Simulation summary

Compound; Symmetry; System; Functional; D(E) averaged from about 0.4 eV below to about 0.4 eV above E_F [states/eV per atom]
HfN₂W₃; P4mm; substitutional Bi on the W site (site 3 of 3), 16.7% Bi substitution; DFT (PBEsol); 0.429
C₂SiTi₃ MAX phase; -; -; r2SCAN-L; 0.321
La2AgGa10; C2/m; -; HSE06 hybrid DFT; 0.249
Ca2Pd4ZnGe3; P-4m2; -; HSE06 hybrid DFT; 0.394
Hf3Pd4Ge2Si2; C2/m; -; HSE06 hybrid DFT; 0.228
iridium; I4/mmm; substitutional Sc atom, sublattice concentration 1/36; DFT (PBEsol); 0.917
BMg₂Pd₆; Fm3̄m; -; r2SCAN meta-GGA; 0.392
Al₆CuTi₇; P2/m; neutral O in an interstitial position, 28-atom host supercell; DFT (PBEsol); 0.850